CsRbNaAs (P63mc, #186), at 4 GPa by HSE → cell length a 5.184 angstrom, lattice constant c 10.94 angstrom, D_calc 4.126 g/cm^3, mean nearest-neighbour distance 3.241 angstrom, shortest Rb–X distance (X in the first shell) 3.465 angstrom, maximum distance from Rb to its first-shell neighbors 3.694 angstrom